At the transition-state theory on rev-vdW-DF2//r²SCAN+rVV10 level, the reaction O-[C4H12NSi]* + Ru(acac)3 → O-Ru(acac)2* + [C4H12NSi]acac (Ru(acac)3 = tris(acetylacetonato)ruthenium) at a full inhibitor layer of bis(dimethylamino)dimethylsilane (bound by SiMe2(NMe2)2 + H* → SiC4H12N* + C2H7N; 2.1 per nm²), less one molecule per cell, on amorphous SiO2 with 4.1 OH per nm² (1.45 nm² cell, gas at 10 Pa) (remark: not checked against measurements; one patch of a glass that a learned potential made; the reference layer relaxed to a lower form; the slab has a lower form; with estimated vibrations) shows a log10 of the net rate per site in s⁻¹ at 150 °C, ignoring competing reactions of -35.3, a log10 of the net rate per site in s⁻¹ at 250 °C, ignoring competing reactions of -29.5 and a log10 of the net rate per site in s⁻¹ at 350 °C, ignoring competing reactions of -25.5.
According to RPBE//rev-vdW-DF2, the reaction Rh(hfac)(CO)2(g) + 1/2 Al(CH3)3(g) → Rh(s) + 1/2 Al(hfac)(CH3)2(g) + 1/2 Hhfac(g) + 1/4 C2H4(g) + 2 CO(g) (Hhfac: hexafluoroacetylacetone (enol), hfac: hexafluoroacetylacetonate) (remark: this method missed its lab check, putting depositions too far uphill) has a ΔE_rxn (electronic) of 0.64 eV, a Gibbs free energy change at 200 °C for gaseous reactants and products each at 1 bar of -0.61 eV, a Gibbs free energy change at 300 °C for gaseous reactants and products each at 1 bar of -0.85 eV and a Gibbs free energy change at 400 °C for gaseous reactants and products each at 1 bar of -1.09 eV.
According to RPBE ΔSCF on r²SCAN+rVV10 geometries, a C atom (in C9H9O3Ru; bonded to 3 C and Ru) of the adsorbed product of the step Ru(dmbd)(CO)3 → C9H9O3Ru* + H* (Ru(dmbd)(CO)3 dissociates at a C-H bond of one of the diene's methyls; dmbd = 2,3-dimethylbutadiene) on clean Ru(0001) surface (adsorption density 0.99 nm⁻²) (remark: not checked against measurements; the product may have lower forms) has a core-level C 1s binding-energy shift (relative to C bonded to 3 C and Ru in gaseous Ru(dmbd)(CO)3, after adding the adsorbate-free surface's work function) of -0.70 eV.
At the PBEsol + Boltzmann transport with a constant mean free path level, CoPdP (P4/nmm) (r2SCAN structure) (remark: the same calculation in r2SCAN missed its lab check; the mean Hall coefficient's sign depends on the scattering that is assumed) shows an ordinary low-field Hall coefficient RH for B ∥ a at 295 K (negative for electrons) of -14.2 ×10⁻¹⁰ m³/C, an ordinary weak-field Hall coefficient at 295 K with the field along the c axis (negative for electron-like carriers) of -12.8 ×10⁻¹⁰ m³/C and a directionally averaged low-field Hall coefficient R0 at T = 295 K of -13.7 ×10⁻¹⁰ m³/C.
At the ωB97M-V/C-PCM//B3LYP-D4 level, the reaction of the HF2⁻ ion with Ge(SiH3)3-H (a cluster model of SiGe) in water that breaks the Ge-H bond (direct reaction in 1 M etchant without forming an adduct, 3 extra explicit solvent waters) (remark: this method missed its lab check) shows a G(reactant complex) − G(separated reactants) at 25 °C of 36.3 kJ mol⁻¹, a G(TS) − ΣG(isolated reactants) at 25 °C for Ge–F formation and Ge–H scission with H transfer of 144.9 kJ mol⁻¹ and a ΔGPC relative to isolated reactants (T = 25 °C) of 27.8 kJ mol⁻¹.
According to ωB97M-V/SMD//B3LYP-D4, aqueous Si–N cleavage of the Si(NHSiH3)3-NH2 cluster model of SiN_x with water as the reactant and HF as the promoter (3 additional explicit H₂O, etchant at 1 mol L⁻¹, associative reaction path) (remark: this method missed its lab check; the change with temperature is unreliable; ωB97M-V's Si-N barriers are far below those from measured etch rates) has a Δ‡G at 80 °C (greatest increase from the reactants or any preceding local minimum, counting those off the path) of 82.4 kJ mol⁻¹ and a log10 of the per-bond transition state theory rate in s⁻¹ at 80 °C in 1 M etchant of 0.7.
At the transition-state theory on optB88-vdW//r²SCAN+rVV10 (no better than guessing on published processes) level, the initial uptake of tetrakis(dimethylamido)zirconium after the inhibitor acetylacetone (enol) (100 Pa; a full layer wherever it stays) on pair of bare W(110) and, as its reference, amorphous SiO2 with 4.1 OH/nm² (10 Pa precursor partial pressure) (remark: r2SCAN+rVV10 missed its lab check on sticking probabilities; first steps on ideal surfaces, not a film's selectivity; one patch of a glass that a learned potential made; the slab has a lower form; this approach missed its lab check on selectivity; uptake on SiO2 may be too high; uptake on W(110) may be too high) shows a log10 of the ratio of the uptake rate on W(110) to that on SiO2 at 150 °C of -22.6, a log10 of the ratio of the uptake rate on W(110) to that on SiO2 at 250 °C of -20.4 and a log10 of the ratio of the uptake rate on W(110) to that on SiO2 at 350 °C of -18.9.
According to HSE06 on r²SCAN geometries, an O atom (of a hydroxyl; neighbours Zn at 2.05 Å (which has 4 O), In at 2.22 Å (5 O), In at 2.25 Å (6 O); H at 0.966 Å; 0.97 Å from the defect) at interstitial H (charge +1; as a hydroxyl; nearest metals Zn at 2.5 Å, In at 2.8 Å, In at 2.8 Å, Ga at 3.0 Å and In at 3.1 Å) in amorphous InGaZnO4 cooled from the melt at 270 K/ps (remark: such values missed their lab check; a learned potential made the glass) has a NQCC C_Q for ¹⁷O of -6.39 MHz and a quadrupole asymmetry parameter η of 0.26.
According to HSE06-D3(BJ)//r²SCAN+rVV10 with a CCSD(T) cluster correction, the etch step (*Si)2(*SiH)SiH + Cl2(g) → (*Si)2SiHCl + *SiHCl (Cl2 breaking the Si-Si dimer bond) on Si(100)-(2×1), with one H on each dimer atom (1.18 nm² cell) (remark: r2SCAN+rVV10 missed its lab check on barriers; a lower path may exist) has an intrinsic activation energy (relative to the adsorbed reactant) of 0.74 eV, an apparent activation barrier relative to the separated reactants of 0.53 eV, an activation barrier in the reverse direction of 4.05 eV and an effective activation energy Ea,eff (largest uphill climb from any state to a later one) of 0.74 eV.
According to r²SCAN ΔSCF on r²SCAN+rVV10 geometries, an Al atom (bonded to O and 2 C, and to Co of the surface) of intact adsorbed AlMe2(OiPr) on bare CoSi2(111), ending in a Si-Co-Si trilayer (coverage 0.91 per nm²) (remark: not checked against measurements; at best metastable, as a reacted form is lower) has a core-level Al 2p3/2 binding-energy shift (relative to Al bonded to O and 2 C in gaseous AlMe2(OiPr), after adding the adsorbate-free surface's work function) of -1.68 eV, an initial-state part of the Al 2p3/2 shift (relative to Al bonded to O and 2 C in gaseous AlMe2(OiPr), after adding the adsorbate-free surface's work function) of 0.95 eV and a final-state (screening) part of the Al 2p3/2 shift (relative to Al bonded to O and 2 C in gaseous AlMe2(OiPr), after adding the adsorbate-free surface's work function) of -2.63 eV.
At the DD-PBE0 on HSE06 geometries level, the H interstitial adjacent to B replacing Si in sinoite (disilicon dinitride oxide) (charge +1, spin 1/2, about C1 symmetry, nucleus: Si with 1 O at 1.61 Å and 3 N at 1.69 to 1.80 Å, 1.8 Å from the atom with the most spin) (remark: the isotropic part lacks core polarization) shows a ²⁹Si isotropic hf coupling (Axx + Ayy + Azz)/3 of 25.7 MHz and an A_dip(²⁹Si) (A∥ = A_iso + 2A_dip) of -0.24 MHz.
At the LDA on r²SCAN+rVV10 geometries level, a shorted capacitor of wurtzite AlN (0001) between Pt(111) electrodes (8 cation planes thick, fcc Pt strained to fit the film, abrupt single-domain model) (remark: the same calculation in HSE06 missed its lab check; an electrode reconstructed) shows an electron Schottky barrier height with polarization pointing away from the interface of 3.09 eV, an electron barrier height for polarization directed toward the interface of 3.03 eV, a hole barrier height for polarization directed away from the interface of 1.23 eV and a p-type SBH (polarization into the interface) of 1.29 eV.
According to HSE06-D3(BJ)//r²SCAN+rVV10, the reaction O-H* + Ru(EtCp)2 → O-Ru(EtCp)* + EtCpH (Ru(EtCp)2 = bis(ethylcyclopentadienyl)ruthenium) at a full inhibitor layer of aniline (bound by aniline + OH* → C6H6N* + H2O; 4.2 per nm²) on a-HfO2 with an OH site density of 6.7 sites/nm² (cell footprint 1.19 nm²) (remark: not checked against measurements; from a constrained structure, not a true saddle; one patch of a glass that a learned potential made) has a ΔETS (vs. separated reactants) of 4.94 eV, an Ea from the adsorbed state of 5.77 eV and a shift of the transition-state energy by the inhibitor, inhibited less uninhibited surface, each at its best site of 4.21 eV.
At the r²SCAN with spin–orbit coupling + Boltzmann transport with a constant relaxation time level, NbNiB (Cmcm) (r2SCAN structure, axes c < a < b) (remark: the same calculation in r2SCAN missed its lab check on Hall coefficients for a constant mean free path; the mean Hall coefficient's sign depends on the scattering that is assumed; so anisotropic that a polycrystal's value can lie far from the mean) shows an ordinary low-field Hall coefficient RH for B ∥ a at 295 K (negative for electrons) of -0.259 ×10⁻¹⁰ m³/C, an ordinary RH at 295 K (H ∥ b, low-field limit, negative if electron-like) of -1.06 ×10⁻¹⁰ m³/C, an ordinary weak-field Hall coefficient at 295 K with the field along the c axis (negative for electron-like carriers) of -1.30 ×10⁻¹⁰ m³/C and a directionally averaged low-field Hall coefficient R0 at T = 295 K of -0.873 ×10⁻¹⁰ m³/C.
At the rev-vdW-DF2//r²SCAN+rVV10 level, tetrakis(dimethylamido)hafnium adsorbed on disordered RuO2 layer on Ru(0001), with 3.8 OH per nm² (a model of ruthenium's native oxide) (cell footprint 1.57 nm²) (remark: not checked against measurements; a structure isn't fully relaxed; includes a change of the surface's moments; includes a rearrangement of the surface; its electronic state is in doubt; one patch of a glass that a learned potential made) shows a ΔE_ads for the molecularly adsorbed state (negative = stable) of -3.02 eV.
At the DFT-HSE06 level, an O vacancy with 2 N in place of 2 O beside it near the interface of amorphous Al2O3 on amorphous In3GaZn2O8 (0.4 Å into the a-Al2O3 from interface 1) (remark: one site in one model; the glass itself may hold the carrier; this method missed its lab check) shows a Fermi level above the amorphous In3GaZn2O8 VBM at which charge states +1 and 0 have equal formation energy of 1.61 eV.
According to DFT-r2SCAN, an O atom (bonded to 2 In and 2 Zn; 3.19 Å from the defect) at an O vacancy holding one H (charge +1; as H on metal; the missing O was bonded to 1 In, 1 Ga and 2 Zn; nearest metals In at 2.0 Å, Zn at 2.3 Å, Zn at 2.4 Å, Ga at 2.7 Å and Zn at 3.5 Å) in amorphous In-Ga-Zn oxide (In:Ga:Zn = 1:1:2) (remark: such values missed their lab check; a learned potential made the glass; includes a lasting rearrangement of the glass) has a NQCC C_Q for ¹⁷O of -3.01 MHz and a quadrupole asymmetry parameter η of 0.59.
At the r²SCAN+rVV10 level, the etch step (*Ge)(*Si)Si(OH)2 + H2O(g) → (*Si)Si(OH)3 + *GeH (H2O breaking the Si-Ge back bond; once the site has reacted with 1 H2O) on Si0.5Ge0.5(100)-(2×1), with one H on each dimer atom (at the Si that starts bonded to O at 1.64, O at 1.65, Si at 2.36 and Ge at 2.40 Å, whose 2.40 Å bond breaks, 1.22 nm² cell) (remark: its k-points omit Γ, so the gap may be too wide; one random arrangement of the alloy) shows an E_HOMO − E_vac of the slab before reaction of -4.97 eV and a lowest unoccupied level of the slab relative to the vacuum level before reaction of -3.26 eV.
According to rev-vdW-DF2, a bilayer of H-WSTe (S-W-Te from the bottom) on MoSe2 midway between AbA BcB and AbA CaC stacking (stacking listed bottom to top, anions in uppercase, layers strained to a common in-plane lattice constant) (remark: not checked against measurements) has an out-of-plane potential difference (top minus bottom, in vacuum) of 1369.1 mV.
At the r²SCAN+rVV10 on rescaled rev-vdW-DF2 geometries level, subsurface interstitial H under the ferromagnetic Ni(111) surface (areal hydrogen concentration 2.1 nm⁻², lowest-energy configuration with the atom in the first 2.15 Å below the surface) (remark: the same calculation in rev-vdW-DF2 missed its lab check on pure metals) shows a ΔE_abs for ½ H2(g) → H(abs) (exothermic negative) of 0.17 eV and a relative energy (on-surface hydrogen taken as zero) of 0.76 eV.
At the DFT-PBEsol level, Co substituting for Ir at the Σ5 (310)[001] symmetric tilt grain boundary in IrAl with the CsCl structure (solute coverage of one atom per 0.85 nm²) (remark: not checked against measurements) shows a Rice-Wang strengthening energy per solute atom (positive = strengthening, negative = embrittling), solute in its most stable site on either fracture surface of 0.18 eV.
According to ωB97X-D3(BJ), gaseous Sn(CH2SiMe3)Cl3⁺ (doublet, cation of: trichloro(trimethylsilylmethyl)tin) (remark: the ion is at best metastable) has a maximum bond angle θ(Cl-Sn-Cl) of 113 deg.
According to ωB97M-V//PBE0-D3(BJ), the gas-phase reaction AlMe2(OiPr) → AlHMe2 + Me2CO (remark: not checked against measurements; the saddle lies below the separated products) has a one-step enthalpic barrier at 298 K of 133.3 kJ mol⁻¹, a ΔG‡ (298 K, 1 bar), one step of 137 kJ mol⁻¹, a ΔG‡ (500 K, 1 bar), one step of 137 kJ mol⁻¹ and a ΔG‡ (700 K, 1 bar), one step of 137 kJ mol⁻¹.
According to binary-encounter-Bethe (BEB) theory on Hartree-Fock orbitals with an ωB97M-V threshold, gaseous VI (name: vanadium monoiodide) (remark: not checked against measurements; its ionization threshold is unsure; Hartree-Fock's electronic state may differ from DFT's) has an ionization rate constant Kiz for Maxwellian electrons at Te = 2 eV of 1.1e-15 m³/s, an ionization rate constant Kiz for Maxwellian electrons at Te = 3 eV of 6.2e-15 m³/s, an ionization rate constant Kiz for Maxwellian electrons at Te = 5 eV of 2.8e-14 m³/s and an ionization rate constant Kiz for Maxwellian electrons at Te = 10 eV of 1e-13 m³/s.
At the r²SCAN+rVV10 level, H2 adsorbed on a full inhibitor layer of bis(dimethylamino)dimethylsilane (bound by SiMe2(NMe2)2 + H* → SiC4H12N* + C2H7N; 3.1 per nm²) on a-Ta2O5 with an OH site density of 4.7 sites/nm² (cell footprint 1.27 nm²) (remark: one patch of a glass that a learned potential made; the slab has a lower form) shows a closest H···H contact between the adsorbed molecule and the surface of 2.75 Å and a net Bader charge on the adsorbed molecule of 0.00 e.
According to B2GP-PLYP-D3(BJ)//ωB97X-D3(BJ), the gas-phase dissociative electron attachment e⁻ + As(tBu) → As⁻ + tBu (remark: not checked against measurements) has a thermochemical reaction threshold ΔE(0 K) of 1.34 eV.
At the ωB97M-V/SMD//B3LYP-D4 level, Ge–H bond rupture by F⁻(aq) in the Ge model cluster Ge(GeH3)3–H (direct reaction in 1 M etchant without forming an adduct, 3 extra explicit solvent waters) (remark: this method missed its lab check; the change with temperature is unreliable; ωB97M-V's barriers for Ge and SiGe are far above those from measured etch rates) shows a ΔG‡ at 80 °C (maximum rise in G from the reactants or any prior minimum) of 188.6 kJ mol⁻¹ and a log10 of the per-bond transition state theory rate in s⁻¹ at 80 °C in 1 M etchant of -15.0.
At the DFT-HSE06 level, Pca2₁ HfO2 with 12.5% Te on the cation sites (stress-free, one Hf28Te4O64 SQS, monodomain, 1 = long axis, 3 = polarization direction with fluorite as the nonpolar reference) (remark: not checked against measurements) shows an e31 piezoelectric coefficient of -1.59 C/m², an e32 piezoelectric coefficient of -0.95 C/m², an e15 piezoelectric coefficient of -0.61 C/m² and an e24 piezoelectric coefficient of 0.58 C/m².
According to RPBE on rev-vdW-DF2 geometries, isolated V atom on substrate-free 1H-NbS2 single layer with a through-thickness S divacancy, one S atom missing from each face at the same lateral site (remark: not checked against measurements) has a penetration barrier through the sheet from the landing site of 2.09 eV.
At the harmonic transition-state theory on r²SCAN+rVV10//rev-vdW-DF2 level, the reaction Mo((CH3)3CN)2(N(CH3)2)(NH)* → Mo((CH3)3CN)2(N(CH3)2)* + NH* on Mo/N-terminated β-Mo2N(001) (remark: the same calculation in rev-vdW-DF2 missed its lab check on barriers; the program warned about an electronic state) shows a base-10 logarithm of the forward reaction rate constant in s⁻¹ at 200 °C of 0.4, a base-10 logarithm of the forward reaction rate constant in s⁻¹ at 300 °C of 2.6, a base-10 logarithm of the forward reaction rate constant in s⁻¹ at 400 °C of 4.1 and a 300 °C reverse rate constant per site at unit coverages, log10(k/s⁻¹) of 4.0.
According to transition-state theory on r²SCAN+rVV10, HfCl4 adsorbed on a full inhibitor layer of butanethiol (bound by BuSH + OH* → C4H9S* + H2O; 4.1 per nm²), less one molecule per cell, on Mo native oxide, modeled as a-MoO3 with 4.1 OH/nm² (1.46 nm² slab cell, gas phase at 10 Pa) (remark: not checked against measurements; one patch of a glass that a learned potential made; with estimated vibrations) has a log10 of the equilibrium site occupancy (fraction of sites) by the intact molecule at 250 °C, neglecting reactions of -0.9.
According to ωB97X-D3(BJ), gaseous Te(NH2)(NEtMe)⁺ (doublet, cation of: amido(ethylmethylamido)tellurium) (remark: the ion is at best metastable) has a Hirshfeld atomic charge of Te of 0.57 e, a Hirshfeld charge of the amido ligand of 0.05 e, a net charge on the NEtMe moiety from Hirshfeld population analysis of 0.37 e, a Hirshfeld spin on Te of 0.41, a Hirshfeld spin population on the NH2 ligand of 0.02 and a NEtMe spin population (Hirshfeld) of 0.57.